r2SCAN+rVV10 gives RbK2InAs2 (No. 64) a magnetic moment of 0.00 μB/atom.
r2SCAN+rVV10 predicts that KGaAl2SnP4 (No. 186) has a density of 3.27 g/cm³, an energy above competing phases of 19 meV/atom and a cohesive energy of 3.81 eV/atom.
HSE predicts that RbAgSiTe3 (No. 198) has a calculated least direct gap of 2.09 eV.
r²SCAN predicts that a (311)-oriented surface of sodium auride (No. 225) (remark: perhaps lowered by a distortion) has a surface energy of 0.13 J/m2.
TASK predicts that Mg3InAsSe3 (R3m) has a calculated excess of the least direct gap over the band gap in TASK of 0.00 eV.
r2SCAN+U+rVV10 gives vanadium pentoxide (No. 11) (NM calculation) a density of 3.35 g/cm³. Experiment gives V2O5 (rhombic, Pmmn) a density of 3.357 g/cm³ (291 K).
r2SCAN, intrinsic part, bands filled at 300 K predicts that Ni2SbAs (P-6m2) (remark: two meshes differ by 41) has a spin Hall conductivity in r2SCAN with the spin along its own flow of 9 ħ/e S/cm.
r²SCAN gives a (100)-oriented surface of Sc3Ru4In (No. 229) a surface energy of 1.98 J/m2.
GGA-PBEsol predicts that Ca2Ir2In (Immm) has a shear modulus of 39 GPa and a Young's modulus of 104 GPa.
r2SCAN+rVV10 gives a (001)-oriented surface of NdBi2 (No. 63) a work function of 3.90 eV.
r²SCAN predicts that CoSc6AlO12 (No. 148) has a magnetic moment of 0.00 μB/atom.
r²SCAN predicts that CuBe4 (P21/m) has a spread of the superconducting gap over the Fermi surface in r2SCAN, with any correction for spin-orbit coupling of 60 %, a London penetration depth without defects in r2SCAN, with any correction for spin-orbit coupling of 33 nm, a coherence length without defects in r2SCAN, with any correction for spin-orbit coupling of 667 nm, a product of λ and the phonons' mean square energy in r2SCAN, with any correction for spin-orbit coupling of 1126 meV² and a logarithmic mean energy of the phonons that couple of 40.1 meV.
r2SCAN+U, with HSE06's ε∞ predicts that SrMn(CO3)2 (No. 167) has a static dielectric constant of 9.9.
HSE06+D3 predicts that ZnGa2SiSb4 (No. 17) has a volume of 27.0 Å³/atom.
HSE gives Pt2TiO6 (No. 34) a calculated band gap of 1.86 eV.
HSE predicts that NaNbO2 (No. 187) (temperature: 300) has a lattice thermal conductivity along c at 300 K by the Boltzmann equation in HSE06 of 9.85 W/(m K).
r2SCAN+rVV10 predicts that NaAg2TaSeS3 (No. 31) has a magnetic moment of 0.00 μB/atom.
Boltzmann equation in the hybrid HSE06 gives AlSiCN (P3m1) (temperature: 300) a mean lattice thermal conductivity at 300 K by the Boltzmann equation in HSE06 of 308.05 W/(m K), a lattice thermal conductivity in its worst direction at 300 K by the Boltzmann equation in HSE06 of 243.22 W/(m K), a ratio of the best direction's lattice thermal conductivity to the worst's at 300 K by the Boltzmann equation in HSE06 of 1.40, a mean width of the phonons, as a share of their frequency, at 300 K by the Boltzmann equation in HSE06 of 0.18 % and a share of the lattice thermal conductivity that is tunnelling between modes at 300 K by the Boltzmann equation in HSE06 of 0.02 %.
r²SCAN gives a (10-11)-oriented surface of AlB2-type lutetium diboride a work function of 3.56 eV.
PBE0 gives AcZrNbO6 (P21/c) a formation energy of -3.36 eV/atom.
r2SCAN+rVV10, with PBEsol+U's ε∞ gives Mn3Sb2S6 (Cmc21) a static dielectric constant of 73.6.
Boltzmann equation in PET-OMat, on a structure that the potential relaxed and DFT didn't gives iron(III) tantalate (No. 109) (temperature: 300) a share of the lattice thermal conductivity that is tunnelling between modes at 300 K by the Boltzmann equation in a learned potential of 7.26 %, a share of the heat-carrying phonons' scattering that is by four-phonon collisions at 300 K by the Boltzmann equation in a learned potential of 5.8 %, a free path beyond which half of the heat is carried at 300 K by the Boltzmann equation in a learned potential of 26.8 nm, a lattice thermal conductivity along a at 300 K by the Boltzmann equation in a learned potential of 6.43 W/(m K), a lattice thermal conductivity along b at 300 K by the Boltzmann equation in a learned potential of 6.43 W/(m K) and a lattice thermal conductivity along c at 300 K by the Boltzmann equation in a learned potential of 9.02 W/(m K).
DD-RSH-CAM with spin-orbit coupling gives YHF2 (No. 225) a calculated excess of the least direct gap over the band gap by DD-RSH-CAM of 0.34 eV.
r²SCAN gives a (11-24)-oriented surface of YTaB4 (No. 191) a surface energy of 2.58 J/m2.